Within LC-ωPBE-D3(BJ)/SMD//B3LYP-D4, the aqueous cleavage of the Si-Si bond of Si(OH)-Si under the dimer of a nine-atom cage cut from Si(100) and capped with H (a cluster model of silicon) by F⁻ (3 additional explicit H₂O, etchant at 1 mol L⁻¹, associative reaction path) (remark: this method missed its lab check) is found to have a Gibbs free energy of activation ΔG‡ at 25 °C for the greatest climb from the reactants or any previously reached minimum of 75.2 kJ mol⁻¹ and a log10(k_Eyring/s⁻¹) per bond at 25 °C with 1 mol/L etchant of -0.4.
Within r2SCAN-D4/SMD//B3LYP-D4, the aqueous cleavage of the Si-N bond of SiF2-NH in the ring SiF2NH(SiH2NH)2 (a cluster model of silicon nitride) by water (3 further explicit waters, in pure water, associative path) (remark: this method missed its lab check; ωB97M-V's Si-N barriers are far below those from measured etch rates) is found to have a Gibbs free energy of activation ΔG‡ at 25 °C for the greatest climb from the reactants or any previously reached minimum of 52.5 kJ mol⁻¹ and a log₁₀(k_TST/s⁻¹) per bond (pure H₂O, 25 °C) of 3.6.
the NH3-assisted oxidation by H2O2 in water of the Si-Ge bond in a Si(GeH3)(OH)2-GeH3 cluster representing SiGe (extra explicit H2O: 3, etchant: 1 M and preassociated, oxidation: multistep) was studied in ωB97M-V/C-PCM//B3LYP-D4 (remark: this method missed its lab check; ωB97M-V's barriers for Ge and SiGe are far above those from measured etch rates), where its Gibbs free energy of activation ΔG‡ at 25 °C for the greatest climb from the reactants or any previously reached minimum equals 42.8 kJ mol⁻¹ and its log10 of the Eyring rate constant per bond (s⁻¹) at 25 °C and 1 M preassociated etchant equals 5.3.
Within PBE0-D3(BJ)/SMD//B3LYP-D4, the aqueous cleavage of the P-O bond of PO(OH)2-OSi(OH)3 (a cluster model of phosphosilicate glass) by OH⁻ (3 further explicit waters, etchant at 1 mol/L, direct path with no adduct) (remark: this method missed its lab check) is found to have a Gibbs free energy of activation ΔG‡ at 25 °C for the greatest climb from the reactants or any previously reached minimum of 133.6 kJ mol⁻¹ and a log10(k_Eyring/s⁻¹) per bond at 25 °C with 1 mol/L etchant of -10.6.